{"formula": "ThGe", "sg": "P63/mmc", "case": "(10-13) surface", "xc": "DFT (r2SCAN)", "E_surf [J/m^2]": 1.33}
{"formula": "NaScHf2S6", "sg": "P-31m", "xc": "DFT (r2SCAN)", "bulk modulus [GPa]": 31}
{"formula": "rhombohedral AcBaS2", "sg": "R-3m, no. 166", "xc": "DFT (r2SCAN)", "enthalpy of formation [eV/atom]": -2.37}
{"formula": "cubic Sn3Mg2O8", "sg": "P4332, no. 212", "xc": "hybrid DFT (HSE06)", "enthalpy of formation [eV/atom]": -1.99}